First-principles data

When LaCrSi in Pnma is calculated with DFT-r2SCAN, the magnetic moment is 0.00 Bohr magnetons per atom.
We ran r2SCAN+U on CaLaPuO<sub>6</sub> in P-31c and found that its Bader partial charge averaged over Ca sites is 1.59 e, its Bader partial charge averaged over La sites is 2.27 e, its Bader partial charge averaged over Pu sites is 2.75 e and its Bader partial charge averaged over O sites is -1.10 e.
We ran DFT-r2SCAN on CaPd<sub>4</sub>Zn<sub>2</sub>Ga in R-3m and found that its DOS at the Fermi level is 0.44 per eV per atom.
We ran r2SCAN+rVV10 on ScPaSe<sub>4</sub> in C2/m and found that its E<sub>form</sub> is -1.67 eV per atom.
When CuAu<sub>4</sub>Ga<sub>2</sub> in R-3m is calculated with DFT-r2SCAN, the E<sub>form</sub> is -0.11 eV per atom.
When Fr3H5Mn in I4/mcm is calculated with r2SCAN+rVV10 shifted to the HSE06 gap, the direct-transition absorption onset at α = 1 × 10⁴ cm⁻¹ is 3.43 eV, the calculated absorption edge offset above E<sub>g</sub> is 0.41 eV, the direct-transition absorption onset at α = 10 × 10⁴ cm⁻¹ is 3.85 eV, the direct-transition absorption coefficient α(589 nm) is 0.00 per μm and the limiting efficiency of a 0.5-micrometre-thick solar cell based on the direct absorption spectrum is 2.4 %.
When K<sub>4</sub>Ru<sub>2</sub>OBr<sub>10</sub> in I4/mmm is calculated with r2SCAN+rVV10 shifted to the HSE06 gap, the direct-transition absorption onset at α = 10 × 10⁴ cm⁻¹ is 1.70 eV and the limiting efficiency of a 0.5-micrometre-thick solar cell based on the direct absorption spectrum is 25.5 %.
We ran DFT-r2SCAN on Sc<sub>8</sub>RuAg<sub>2</sub> in C2/m and found that its Bader partial charge averaged over Sc sites is 1.26 e, its Bader partial charge averaged over Ru sites is -4.07 e and its Bader partial charge averaged over Ag sites is -3.00 e.